Simulation summary

DFT-r2SCAN predicts that an O atom (bonded to 1 In, 1 Ga and 1 Zn; 2.88 Å from the defect) at interstitial H (charge -1; as H on metal; nearest metals Ga at 1.6 Å, Ga at 2.0 Å, In at 2.6 Å, Zn at 3.5 Å and Zn at 3.5 Å) in amorphous InGaZnO4 (cooled at 270 K/ps) (remark: such values missed their lab check; a learned potential made the glass; usually not the lowest form at this charge) has an oxygen-17 quadrupolar coupling C_Q of -5.83 MHz and an electric field gradient asymmetry parameter of 0.71.
ωB97X-D3(BJ) gives gaseous CuCl (name: copper monochloride) a ZPVE of 0.025 eV and a harm. freq. of 400 cm-1.
RPBE on rescaled r²SCAN geometries predicts that a free-standing 1.69 nm diameter [110] nanowire of Ir (space group Fm-3m) (43 atoms per unit cell, T = 300 K, transport along the wire axis) (remark: not checked against measurements; the k-mesh may miscount a channel) has a ballistic electrical conductance for a chemical potential shift of -0.2 eV of 47.7 G₀, a ballistic electrical conductance for a chemical potential shift of -0.1 eV of 44.2 G₀, a ballistic electrical conductance for a chemical potential shift of +0.1 eV of 45.2 G₀ and a ballistic electrical conductance for a chemical potential shift of +0.2 eV of 40.8 G₀.
PBEsol on r²SCAN+rVV10 geometries predicts that r-TiO2 (rutile phase) ((110) film clamped to the lattice of RhO2, space group Cmm2, the ideal rutile cell's axes a ≤ b) (remark: not checked against measurements) has an average titanium Born charge along a of 6.42 e, an average Z*_bb(Ti) of 6.42 e, a mean cc component of the Born effective charge tensor of Ti of 6.93 e, an average oxygen Born charge along a of -3.21 e, an average Z*_bb(O) of -3.21 e and a mean cc component of the Born effective charge tensor of O of -3.47 e.
transition-state theory on HSE06-D3(BJ)//r²SCAN+rVV10 with a CCSD(T) cluster correction predicts that the reaction SnCl2(g) + H* → SnHCl2* (insertion in a surface bond) at a surface Ge atom on H-passivated Ge(110) (cell cross-section 1.36 nm² parallel to the surface) (remark: not checked against measurements) has a log10(rate/s⁻¹) per free site from the gas at 1 Torr, 300 °C of -7.1, a log10(rate/s⁻¹) per free site from the gas at 1 Torr, 400 °C of -5.8, a log10(rate/s⁻¹) per free site from the gas at 1 Torr, 500 °C of -4.8, a log10(k/s⁻¹) from the adsorbed state at 300 °C of -1.1, a log10(k/s⁻¹) from the adsorbed state at 400 °C of 0.9 and a log10(k/s⁻¹) from the adsorbed state at 500 °C of 2.5.
CCSD(T)//ωB97X-D3(BJ) gives the gas-phase dissociative electron attachment e⁻ + LaH(vinyl)2 → La(vinyl)2⁻ + H (remark: not checked against measurements; spin-contaminated) a thermodynamic energy threshold E_thr at 0 K of 2.18 eV.
DD-RSH-CAM gives a substitutional Ge impurity at the As site in zinc-blende AlAs (space group F-43m) a Ge–Al nearest-neighbour bond length for charge +1 of 2.48 Å, a Δr(Ge) from the lattice site, q = +1 of 0.08 Å, a Ge–Al nearest-neighbour bond length for charge 0 of 2.44 Å and a Δr(Ge) from the lattice site, q = 0 of 0.08 Å.
scalar-relativistic Hartree-Fock predicts that the sodium–cesium neutral-atom pair in isolation (lowest state found, impact parameter b = 0, vs. E_cm) (remark: not checked against measurements) has a classical turning point at 1000 eV of 0.527 Å.
ωB97M-V//PBE0-D3(BJ) predicts that gaseous Ir(allyl)(CO)2 has an electronic ground-state spin multiplicity of 1.
r²SCAN+rVV10 gives the band of the symmetric C-H stretch of CH3 bonded to N (the lower in wavenumber of 2 such; 2 modes per cell) at the reacting site after the step Hf(NEtMe)4 → Hf(NEtMe)3* + NEtMe* on bare α-quartz SiO2(0001), closed by siloxane bridges (1.4 nm² cell) (remark: such values missed their lab check in r2SCAN+rVV10; the product may have lower forms) a mean harmonic wavenumber weighted by IR intensity of 2928 cm-1, a band position with Morse anharmonic correction of 2790 cm-1 and a harmonic frequency ω of the deuterated analog (D for H) of 2101 cm-1.
harmonic transition-state theory on rev-vdW-DF2 predicts that the elementary step Al(CH3)F2* + * → AlF2* + CH3* on Al-terminated Al3Ta(110) (remark: this method missed its lab check on barriers) has a log10 of the rate constant of the forward reaction in s⁻¹ at 200 °C of 2.5, a log10 of the rate constant of the forward reaction in s⁻¹ at 300 °C of 4.3, a log10 of the rate constant of the forward reaction in s⁻¹ at 400 °C of 5.5, a common logarithm of the rate constant of the back reaction in s⁻¹ per site, at 300 °C and unit coverages of 10.9 and a log10 of the reaction probability per gas-surface collision at 300 °C of 0.0.
ωB97X-D3(BJ) predicts that gaseous GaH(OH)2⁻ (doublet, anion of: hydridodihydroxogallium) has a ZPVE of 0.859 eV, a lowest harmonic frequency of 137 cm-1 and a highest normal-mode frequency (harmonic) of 3907 cm-1.
DFT-HSE06 gives a substitutional Mo impurity at the Hf site in monoclinic HfO2 (lowest-energy configuration for each charge state) (remark: not checked against measurements) an Ω_rel for q = -1 with E_F at the valence-band maximum of 2.4 Å³ and a relaxation volume ΔV_rel of the -1 charge state, Fermi energy at the conduction band edge of 2.4 Å³.
PBE0-D3(BJ)//ωB97X-D3(BJ) predicts that the pre-reaction complex of the gas-phase protolysis MoCl5 + N2H4 → Mo(NH2NH)Cl4 + HCl (doublet spin state) (remark: not checked against measurements) has a relative enthalpy at 298 K (vs. separated reactants) of -119.7 kJ mol⁻¹.
PBEsol ΔSCF on r²SCAN+rVV10 geometries gives a Cl atom (bonded to 3 Mo of the surface; one of 2 alike) of the adsorbed product of the step MoO2Cl* → MoO2* + Cl* (earlier: MoO2Cl2 dissociates at its bond to Cl) on pristine Mo(110) (at a coverage of 0.89/nm²) (remark: not checked against measurements; the product may have lower forms) a chemical shift of the chlorine 2p3/2 binding energy relative to chlorine bonded to molybdenum in MoO2Cl2 vapour, corrected by adding the work function of the adsorbate-free surface of -2.35 eV.
DFT-r2SCAN gives an interstitial O2 molecule in amorphous In-Ga-Zn oxide (In:Ga:Zn = 10:1:1) (at a site beside a void where it rests at charge 0 as a triplet O2 molecule, with O bonded to In at 2.61 Å, and O bonded to Zn at 2.40 Å) (remark: a learned potential made the glass; not checked against measurements, and a related check on crystals missed; one site in one model) a (0/−1) thermodynamic transition level below the conduction band edge of 0.37 eV.